First-principles data

Q: What does r2SCAN+rVV10 give for a Cl atom (in Cl3Ti; bonded to Ti) of the adsorbed product of the step O-H* + TiCl4 → O-TiCl3* + HCl on hydroxylated monoclinic ZrO₂ (1̄11) facet with 4.5 μ-OH groups per nm² (surface coverage 0.75 nm⁻²) (remark: the product may have lower forms)?
A: The d(Cl–Ti) is 2.25 angstrom and the z − z(top heavy atom of the adsorbate-free surface) is 3.4 angstrom.

Q: What does r2SCAN+rVV10 give for monoclinic (P21/c) HfO2 with Ca on 3.12% of the cation sites and Mo on 3.12% of the cation sites (stress-free, one quasi-random Hf30CaMoO64 cell)?
A: The average Bader charge of Ca is 1.57 e, the average Bader charge of Hf is 2.72 e, the average Bader charge of Mo is 2.85 e and the average Bader charge of O is -1.34 e.